Relaxed structures from a DFT study of H on N's site at the threading edge (a-type) dislocation in GaN (P63mc)

They can include metastable forms and reference structures, such as a clean host or a free molecule. Learned potentials proposed many of the starting structures, and made any amorphous part.

The defect in the dipole's cell (Ga340HN339), relaxed in r2SCAN:
680
Lattice="27.1075 0 -0.0001 1.6682 27.6389 -0.0003 0 0 10.3674" pbc="T T T"
Ga 19.445 0.152 0.003
Ga 22.796 0.17 0
Ga 16.066 0.309 0.005
Ga 26.22 0.368 0.001
Ga 12.663 0.531 0.002
Ga 2.525 0.558 0.001
Ga 5.918 0.71 0.001
Ga 9.276 0.704 0.001
Ga 17.821 2.932 -0.001
Ga 21.128 2.882 -0.001
Ga 14.469 3.088 -0.001
Ga 7.605 3.475 0
Ga 12.321 20.109 0.001
Ga 6.065 20.156 -0.001
Ga 9.2 20.172 0
Ga 17.296 22.628 0.003
Ga 14.063 22.801 0.001
Ga 7.618 22.916 -0.001
Ga 10.841 22.898 0
Ga 22.779 24.978 0.009
Ga 19.331 25.131 0.011
Ga 26.297 25.271 0.001
Ga 15.91 25.406 0.002
Ga 2.594 25.465 0
Ga 5.943 25.602 -0.001
Ga 9.253 25.643 0
Ga 12.56 25.575 0.001
Ga 20.634 22.174 0.063
N 18.033 8.444 1.947
N 21.158 8.385 1.947
N 24.29 8.417 1.946
N 27.398 8.544 1.945
N 14.944 8.589 1.946
N 3.327 8.762 1.936
N 11.928 8.803 1.935
N 6.152 9.167 1.888
N 9.111 9.193 1.885
N 19.641 11.199 1.938
N 22.701 11.175 1.938
N 16.611 11.343 1.94
N 25.747 11.28 1.938
N 1.643 11.488 1.937
N 13.62 11.55 1.937
N 4.578 11.795 1.921
N 10.686 11.829 1.92
N 7.63 11.932 1.916
N 21.178 13.941 1.925
N 24.193 14.01 1.929
N 18.181 14.09 1.933
N 27.181 14.222 1.935
N 15.201 14.312 1.938
N 3.045 14.482 1.932
N 12.224 14.53 1.933
N 6.09 14.637 1.93
N 9.176 14.652 1.93
N 22.66 16.718 1.915
N 19.733 16.807 1.924
N 25.622 16.937 1.927
N 16.777 17.07 1.936
N 1.495 17.196 1.935
N 13.777 17.263 1.938
N 4.544 17.357 1.937
N 7.634 17.42 1.938
N 10.725 17.387 1.939
N 23.921 19.608 1.922
N 18.508 19.789 1.941
N 26.945 19.897 1.933
N 15.429 19.986 1.942
N 2.93 20.064 1.942
N 12.331 20.114 1.946
N 6.059 20.157 1.944
N 9.201 20.174 1.945
N 24.987 22.502 1.943
N 28.249 22.702 1.95
N 19.449 0.136 1.973
N 22.796 0.146 1.971
N 16.061 0.293 1.969
N 26.219 0.33 1.964
N 2.522 0.522 1.964
N 12.662 0.502 1.967
N 5.917 0.688 1.969
N 9.274 0.683 1.97
N 17.823 2.915 1.965
N 21.129 2.867 1.963
N 24.448 2.916 1.963
N 0.722 3.07 1.962
N 14.466 3.066 1.965
N 4.142 3.269 1.967
N 11.06 3.275 1.969
N 7.604 3.465 1.982
N 19.519 5.625 1.957
N 22.767 5.618 1.956
N 16.259 5.712 1.959
N 26.04 5.692 1.958
N 2.263 5.856 1.961
N 12.948 5.88 1.962
N 5.683 6.128 1.973
N 9.536 6.157 1.973
N 20.635 22.324 1.984
N 17.324 22.604 1.965
N 4.383 22.839 1.952
N 14.072 22.788 1.957
N 7.616 22.905 1.953
N 10.843 22.888 1.955
N 22.797 24.966 1.987
N 19.311 25.15 1.976
N 26.298 25.232 1.966
N 2.592 25.431 1.96
N 15.905 25.377 1.965
N 5.94 25.578 1.96
N 9.251 25.624 1.962
N 12.559 25.554 1.963
H 21.226 19.266 2.08
Ga 19.467 1.993 2.593
Ga 22.79 2.003 2.591
Ga 16.112 2.135 2.593
Ga 26.171 2.166 2.593
Ga 12.722 2.341 2.596
Ga 2.471 2.357 2.595
Ga 5.902 2.543 2.599
Ga 9.303 2.541 2.599
Ga 21.139 4.712 2.591
Ga 17.869 4.76 2.591
Ga 24.417 4.76 2.59
Ga 0.635 4.903 2.592
Ga 14.563 4.904 2.591
Ga 4.03 5.101 2.597
Ga 11.181 5.111 2.596
Ga 7.601 5.326 2.635
Ga 19.576 7.466 2.592
Ga 22.733 7.458 2.591
Ga 25.887 7.53 2.592
Ga 16.438 7.551 2.592
Ga 1.899 7.676 2.593
Ga 13.343 7.702 2.592
Ga 4.925 7.888 2.593
Ga 10.337 7.914 2.591
Ga 21.164 10.217 2.591
Ga 24.254 10.25 2.591
Ga 18.083 10.28 2.591
Ga 15.046 10.431 2.59
Ga 27.315 10.381 2.59
Ga 3.216 10.599 2.587
Ga 12.054 10.643 2.586
Ga 6.136 10.958 2.586
Ga 9.136 10.979 2.584
Ga 19.639 13.02 2.588
Ga 22.703 12.993 2.588
Ga 25.747 13.108 2.586
Ga 16.624 13.18 2.587
Ga 1.639 13.326 2.586
Ga 13.642 13.394 2.586
Ga 4.608 13.605 2.588
Ga 10.67 13.638 2.588
Ga 7.637 13.728 2.587
Ga 21.17 15.733 2.581
Ga 24.208 15.818 2.578
Ga 18.171 15.914 2.577
Ga 27.192 16.054 2.586
Ga 15.214 16.156 2.587
Ga 3.066 16.308 2.587
Ga 12.218 16.357 2.589
Ga 6.105 16.454 2.589
Ga 9.173 16.469 2.589
Ga 22.596 18.466 2.607
Ga 19.782 18.581 2.604
Ga 25.559 18.75 2.579
Ga 16.881 18.915 2.579
Ga 1.442 19.028 2.585
Ga 13.841 19.097 2.587
Ga 4.521 19.184 2.588
Ga 7.635 19.247 2.589
Ga 10.751 19.216 2.589
Ga 18.938 21.624 2.56
Ga 26.714 21.718 2.589
Ga 15.65 21.815 2.585
Ga 2.804 21.891 2.587
Ga 12.432 21.946 2.589
Ga 6.017 21.988 2.588
Ga 9.226 22.006 2.589
Ga 20.973 24.105 2.572
Ga 24.625 24.314 2.593
Ga 17.548 24.43 2.585
Ga 28.056 24.524 2.589
Ga 14.191 24.621 2.589
Ga 4.302 24.67 2.588
Ga 7.606 24.741 2.59
Ga 10.889 24.725 2.59
Ga 22.78 26.858 2.592
Ga 19.387 26.99 2.586
Ga 26.218 27.067 2.592
Ga 15.984 27.211 2.593
Ga 2.528 27.262 2.592
Ga 5.919 27.419 2.592
Ga 12.602 27.397 2.593
Ga 9.263 27.47 2.593
Ga 7.639 8.449 2.714
Ga 23.712 21.325 2.701
N 21.141 4.728 4.55
N 24.418 4.779 4.549
N 0.631 4.927 4.55
N 16.447 7.547 4.537
N 19.579 7.466 4.54
N 22.732 7.46 4.539
N 25.881 7.53 4.537
N 1.882 7.669 4.531
N 13.364 7.69 4.532
N 4.894 7.864 4.521
N 10.375 7.886 4.52
N 7.643 8.157 4.507
N 21.164 10.21 4.533
N 24.259 10.241 4.532
N 18.079 10.268 4.533
N 15.041 10.411 4.532
N 27.324 10.364 4.53
N 3.228 10.579 4.526
N 12.046 10.622 4.526
N 6.153 10.914 4.503
N 9.123 10.937 4.501
N 19.633 13.008 4.526
N 22.708 12.984 4.525
N 25.766 13.086 4.524
N 16.61 13.157 4.527
N 1.662 13.302 4.527
N 13.626 13.369 4.529
N 4.627 13.58 4.519
N 10.655 13.613 4.52
N 7.64 13.707 4.515
N 21.172 15.731 4.51
N 24.234 15.793 4.509
N 18.156 15.892 4.513
N 27.216 16.026 4.524
N 15.199 16.129 4.53
N 3.084 16.286 4.526
N 12.204 16.335 4.529
N 6.113 16.438 4.526
N 9.169 16.453 4.527
N 22.655 18.464 4.506
N 19.77 18.604 4.519
N 25.598 18.726 4.505
N 16.854 18.887 4.522
N 1.461 19.011 4.529
N 13.825 19.079 4.534
N 4.529 19.174 4.533
N 7.636 19.239 4.534
N 10.744 19.205 4.535
N 23.531 21.35 4.545
N 18.878 21.593 4.536
N 26.682 21.714 4.543
N 15.643 21.807 4.547
N 2.796 21.894 4.543
N 12.431 21.946 4.546
N 6.015 21.992 4.543
N 9.225 22.009 4.544
N 19.467 2.022 4.559
N 22.796 2.031 4.557
N 16.109 2.171 4.556
N 26.173 2.199 4.554
N 2.472 2.391 4.558
N 12.72 2.374 4.56
N 5.903 2.567 4.568
N 9.301 2.563 4.568
N 17.871 4.778 4.55
N 14.568 4.925 4.551
N 4.025 5.128 4.559
N 11.185 5.137 4.56
N 7.602 5.337 4.593
N 20.984 24.228 4.556
N 24.622 24.334 4.561
N 17.545 24.465 4.559
N 28.05 24.545 4.553
N 14.189 24.64 4.554
N 4.299 24.69 4.551
N 10.888 24.739 4.552
N 7.605 24.757 4.551
N 22.787 26.894 4.57
N 19.382 27.049 4.558
N 26.221 27.102 4.557
N 15.98 27.248 4.559
N 2.528 27.295 4.555
N 5.92 27.445 4.557
N 12.599 27.422 4.559
N 9.262 27.491 4.558
Ga 19.446 0.169 5.187
Ga 22.799 0.179 5.185
Ga 16.054 0.333 5.189
Ga 26.219 0.366 5.185
Ga 12.661 0.533 5.186
Ga 2.523 0.556 5.184
Ga 5.918 0.709 5.184
Ga 9.276 0.703 5.185
Ga 17.82 2.938 5.183
Ga 21.13 2.887 5.183
Ga 24.45 2.941 5.182
Ga 0.722 3.102 5.182
Ga 14.465 3.095 5.183
Ga 4.143 3.302 5.182
Ga 11.061 3.307 5.182
Ga 7.605 3.474 5.184
Ga 19.52 5.632 5.18
Ga 22.767 5.626 5.18
Ga 16.263 5.72 5.178
Ga 26.037 5.704 5.178
Ga 2.257 5.868 5.174
Ga 12.955 5.889 5.173
Ga 5.687 6.153 5.17
Ga 9.534 6.184 5.169
Ga 18.034 8.434 5.181
Ga 21.157 8.378 5.181
Ga 24.289 8.409 5.181
Ga 27.397 8.529 5.181
Ga 14.949 8.572 5.181
Ga 3.323 8.741 5.18
Ga 11.938 8.78 5.179
Ga 6.188 9.111 5.159
Ga 9.084 9.137 5.156
Ga 19.635 11.183 5.182
Ga 22.704 11.16 5.182
Ga 16.601 11.321 5.181
Ga 25.759 11.258 5.181
Ga 1.657 11.464 5.178
Ga 13.61 11.526 5.178
Ga 4.602 11.765 5.174
Ga 10.668 11.8 5.174
Ga 7.633 11.907 5.172
Ga 21.175 13.923 5.184
Ga 24.214 13.979 5.181
Ga 18.161 14.064 5.18
Ga 27.206 14.192 5.178
Ga 15.183 14.285 5.179
Ga 3.069 14.458 5.178
Ga 12.206 14.507 5.179
Ga 6.102 14.62 5.178
Ga 9.171 14.635 5.178
Ga 22.691 16.655 5.182
Ga 19.704 16.756 5.181
Ga 25.652 16.91 5.177
Ga 16.756 17.046 5.182
Ga 1.519 17.174 5.179
Ga 13.762 17.242 5.182
Ga 4.558 17.344 5.18
Ga 7.637 17.41 5.181
Ga 10.719 17.374 5.182
Ga 24.038 19.621 5.152
Ga 18.414 19.796 5.189
Ga 26.978 19.885 5.177
Ga 15.407 19.973 5.185
Ga 2.943 20.059 5.18
Ga 12.324 20.108 5.184
Ga 6.064 20.155 5.182
Ga 9.201 20.172 5.182
Ga 24.932 22.503 5.163
Ga 17.307 22.635 5.192
Ga 28.235 22.713 5.174
Ga 14.075 22.799 5.185
Ga 4.38 22.852 5.181
Ga 7.617 22.915 5.182
Ga 10.846 22.897 5.183
Ga 22.787 25.015 5.201
Ga 19.293 25.225 5.207
Ga 26.291 25.268 5.187
Ga 15.906 25.409 5.189
Ga 2.59 25.462 5.184
Ga 5.941 25.6 5.183
Ga 9.253 25.642 5.184
Ga 12.561 25.574 5.185
Ga 20.404 22.549 5.301
Ga 21.257 19.303 5.414
N 26.219 0.331 7.148
N 2.523 0.523 7.147
N 17.822 2.917 7.149
N 21.13 2.868 7.147
N 24.448 2.916 7.147
N 0.723 3.07 7.146
N 14.464 3.07 7.149
N 19.519 5.625 7.141
N 22.767 5.618 7.14
N 16.259 5.712 7.143
N 26.04 5.692 7.141
N 2.263 5.855 7.145
N 12.947 5.881 7.146
N 18.033 8.444 7.131
N 21.158 8.384 7.131
N 24.29 8.415 7.13
N 27.4 8.54 7.128
N 14.944 8.587 7.129
N 3.328 8.76 7.12
N 11.928 8.803 7.119
N 6.153 9.166 7.071
N 9.111 9.193 7.068
N 19.64 11.198 7.122
N 22.701 11.173 7.122
N 16.609 11.339 7.124
N 25.751 11.272 7.122
N 1.646 11.483 7.12
N 13.619 11.548 7.121
N 4.579 11.793 7.105
N 10.686 11.828 7.104
N 7.63 11.931 7.099
N 21.179 13.944 7.113
N 24.205 13.993 7.114
N 18.172 14.081 7.117
N 27.19 14.21 7.117
N 15.197 14.307 7.121
N 3.049 14.479 7.116
N 12.221 14.529 7.117
N 6.092 14.636 7.113
N 9.175 14.651 7.114
N 22.693 16.67 7.093
N 19.709 16.776 7.097
N 25.646 16.915 7.112
N 16.765 17.064 7.122
N 1.508 17.192 7.12
N 13.769 17.261 7.123
N 4.55 17.356 7.12
N 7.635 17.42 7.121
N 10.722 17.387 7.122
N 24.081 19.563 7.063
N 18.391 19.799 7.108
N 27 19.896 7.12
N 15.388 19.987 7.125
N 2.953 20.066 7.123
N 12.315 20.115 7.128
N 6.066 20.158 7.127
N 9.198 20.175 7.128
N 20.489 22.426 7.123
N 25.021 22.509 7.107
N 17.29 22.617 7.136
N 28.265 22.708 7.126
N 4.388 22.842 7.133
N 14.06 22.793 7.137
N 7.617 22.907 7.136
N 10.839 22.89 7.137
N 2.594 25.434 7.143
N 15.899 25.384 7.149
N 5.941 25.58 7.144
N 9.25 25.626 7.146
N 12.556 25.557 7.146
N 19.448 0.14 7.157
N 22.796 0.147 7.155
N 16.055 0.304 7.154
N 12.66 0.505 7.151
N 5.917 0.689 7.153
N 9.274 0.685 7.154
N 4.142 3.269 7.151
N 11.059 3.276 7.152
N 7.604 3.465 7.165
N 5.684 6.128 7.156
N 9.535 6.157 7.156
N 21.261 19.499 7.225
N 22.795 24.966 7.175
N 19.296 25.183 7.169
N 26.299 25.232 7.15
Ga 19.468 1.996 7.778
Ga 22.791 2.004 7.776
Ga 16.11 2.141 7.78
Ga 26.171 2.166 7.777
Ga 12.721 2.343 7.78
Ga 2.471 2.358 7.779
Ga 5.902 2.543 7.782
Ga 9.303 2.541 7.782
Ga 21.139 4.712 7.775
Ga 17.869 4.761 7.775
Ga 24.417 4.759 7.775
Ga 0.635 4.902 7.775
Ga 14.562 4.906 7.776
Ga 4.03 5.1 7.781
Ga 11.18 5.112 7.78
Ga 7.601 5.326 7.819
Ga 19.576 7.466 7.776
Ga 22.733 7.457 7.775
Ga 25.887 7.529 7.775
Ga 16.438 7.551 7.776
Ga 1.9 7.675 7.777
Ga 13.342 7.702 7.776
Ga 4.926 7.887 7.777
Ga 10.337 7.913 7.775
Ga 21.164 10.217 7.775
Ga 24.255 10.248 7.775
Ga 18.083 10.28 7.775
Ga 15.045 10.429 7.774
Ga 27.318 10.376 7.775
Ga 3.218 10.596 7.771
Ga 12.053 10.642 7.77
Ga 6.137 10.957 7.769
Ga 9.136 10.978 7.768
Ga 19.639 13.022 7.773
Ga 22.704 12.993 7.772
Ga 25.756 13.097 7.773
Ga 16.62 13.175 7.773
Ga 1.646 13.319 7.77
Ga 13.639 13.391 7.77
Ga 4.611 13.603 7.772
Ga 10.669 13.636 7.772
Ga 7.638 13.727 7.771
Ga 21.172 15.748 7.772
Ga 24.229 15.797 7.777
Ga 18.161 15.904 7.776
Ga 27.211 16.038 7.769
Ga 15.205 16.15 7.771
Ga 3.075 16.304 7.772
Ga 12.213 16.354 7.773
Ga 6.108 16.452 7.773
Ga 9.172 16.467 7.773
Ga 22.709 18.446 7.765
Ga 19.707 18.586 7.762
Ga 25.636 18.725 7.779
Ga 16.831 18.912 7.779
Ga 1.477 19.025 7.772
Ga 13.817 19.096 7.775
Ga 4.534 19.184 7.772
Ga 7.637 19.246 7.773
Ga 10.743 19.215 7.774
Ga 18.868 21.602 7.778
Ga 26.745 21.718 7.771
Ga 15.629 21.815 7.772
Ga 2.814 21.893 7.768
Ga 12.424 21.947 7.772
Ga 6.02 21.989 7.771
Ga 9.224 22.007 7.772
Ga 20.963 24.128 7.816
Ga 24.629 24.303 7.783
Ga 17.539 24.435 7.776
Ga 28.059 24.526 7.772
Ga 14.186 24.624 7.774
Ga 4.303 24.672 7.772
Ga 7.606 24.743 7.773
Ga 10.887 24.727 7.774
Ga 22.781 26.859 7.78
Ga 19.381 27.007 7.789
Ga 26.219 27.067 7.776
Ga 15.981 27.216 7.779
Ga 2.529 27.263 7.775
Ga 5.919 27.42 7.775
Ga 12.601 27.399 7.777
Ga 9.262 27.471 7.776
Ga 7.64 8.448 7.898
Ga 23.844 21.245 7.863
N 19.466 2.012 9.744
N 22.794 2.026 9.742
N 16.114 2.157 9.743
N 26.173 2.2 9.737
N 2.472 2.392 9.741
N 12.72 2.373 9.744
N 21.141 4.725 9.734
N 17.872 4.774 9.735
N 24.417 4.778 9.733
N 0.63 4.928 9.733
N 14.57 4.921 9.736
N 4.025 5.129 9.743
N 11.186 5.136 9.744
N 16.448 7.546 9.721
N 19.579 7.465 9.724
N 22.732 7.46 9.723
N 25.88 7.53 9.721
N 1.881 7.67 9.715
N 13.365 7.689 9.716
N 4.894 7.864 9.705
N 10.375 7.886 9.703
N 7.643 8.157 9.691
N 21.164 10.211 9.717
N 24.257 10.242 9.716
N 18.081 10.269 9.717
N 15.042 10.411 9.716
N 27.321 10.366 9.715
N 3.228 10.579 9.71
N 12.047 10.621 9.71
N 6.153 10.914 9.687
N 9.123 10.937 9.685
N 19.635 13.011 9.709
N 22.706 12.987 9.709
N 25.758 13.094 9.712
N 16.614 13.16 9.713
N 1.66 13.301 9.711
N 13.627 13.368 9.713
N 4.627 13.58 9.704
N 10.656 13.613 9.704
N 7.639 13.706 9.699
N 21.17 15.743 9.699
N 24.207 15.817 9.709
N 18.174 15.902 9.713
N 27.215 16.022 9.709
N 15.199 16.125 9.714
N 3.084 16.285 9.711
N 12.204 16.334 9.713
N 6.113 16.437 9.71
N 9.169 16.452 9.711
N 22.637 18.515 9.68
N 19.769 18.61 9.682
N 25.605 18.721 9.715
N 16.839 18.88 9.724
N 1.468 19.009 9.716
N 13.818 19.078 9.721
N 4.532 19.174 9.718
N 7.636 19.238 9.719
N 10.742 19.204 9.72
N 23.696 21.332 9.679
N 18.768 21.592 9.73
N 26.732 21.722 9.727
N 15.609 21.811 9.732
N 2.813 21.895 9.726
N 12.419 21.947 9.73
N 6.019 21.992 9.727
N 9.222 22.009 9.728
N 24.64 24.332 9.748
N 17.537 24.462 9.744
N 28.059 24.549 9.737
N 14.185 24.642 9.739
N 4.302 24.691 9.735
N 10.886 24.741 9.736
N 7.606 24.757 9.735
N 26.224 27.105 9.74
N 15.98 27.246 9.743
N 2.53 27.298 9.738
N 5.921 27.446 9.741
N 12.598 27.423 9.743
N 9.262 27.492 9.742
N 5.903 2.568 9.751
N 9.301 2.564 9.752
N 7.603 5.337 9.777
Ga 21.265 19.884 9.762
N 21.006 24.108 9.782
N 22.786 26.876 9.755
N 19.393 27.005 9.756
Ga 6.187 9.111 10.343
Ga 9.085 9.137 10.34
Ga 19.731 16.827 10.349
Ga 24.991 22.507 10.348
Ga 24.449 2.939 10.365
Ga 0.722 3.102 10.366
Ga 4.143 3.303 10.366
Ga 11.062 3.306 10.366
Ga 19.52 5.63 10.364
Ga 22.766 5.625 10.364
Ga 16.264 5.718 10.362
Ga 26.036 5.704 10.361
Ga 2.256 5.869 10.357
Ga 12.957 5.887 10.357
Ga 5.686 6.153 10.354
Ga 9.534 6.184 10.353
Ga 18.035 8.435 10.365
Ga 21.157 8.379 10.365
Ga 24.289 8.41 10.365
Ga 27.396 8.531 10.365
Ga 14.95 8.571 10.365
Ga 3.322 8.741 10.364
Ga 11.939 8.779 10.363
Ga 19.636 11.187 10.365
Ga 22.703 11.164 10.365
Ga 16.603 11.324 10.364
Ga 25.756 11.263 10.365
Ga 1.657 11.463 10.363
Ga 13.611 11.525 10.362
Ga 4.601 11.765 10.358
Ga 10.669 11.799 10.358
Ga 7.633 11.906 10.356
Ga 21.175 13.938 10.359
Ga 24.202 13.997 10.362
Ga 18.168 14.075 10.361
Ga 27.204 14.192 10.363
Ga 15.185 14.284 10.363
Ga 3.068 14.457 10.362
Ga 12.207 14.506 10.363
Ga 6.102 14.62 10.362
Ga 9.171 14.635 10.362
Ga 22.654 16.739 10.352
Ga 25.648 16.906 10.36
Ga 16.76 17.043 10.36
Ga 1.517 17.173 10.362
Ga 13.764 17.242 10.365
Ga 4.557 17.343 10.365
Ga 7.637 17.41 10.365
Ga 10.719 17.374 10.366
Ga 24.021 19.608 10.357
Ga 18.435 19.782 10.358
Ga 26.982 19.89 10.356
Ga 15.404 19.979 10.365
Ga 2.946 20.06 10.366
Ga 28.261 22.719 10.362
Ga 4.388 22.853 10.365
